Simulation summary

compound, space group, system, method, result
Al₃Ga₂P₂Sb₃, "R3m, No. 160", under an applied pressure of 1.5 GPa, DFT-r2SCAN, minimum optical phonon frequency ω_min at the Γ point (imaginary modes negative) 38.11 cm^-1
NbW4Mo, C2/m, -3% uniaxial strain along [010], DFT-r2SCAN, cell length a 9.668 Å; b lattice parameter 4.373 Å; lattice constant c 5.561 Å; ρ_calc 16.00 g cm⁻³; mean nearest-neighbour (NN) spacing 2.705 Å; minimum first-shell coordination distance d_min of Nb 2.721 Å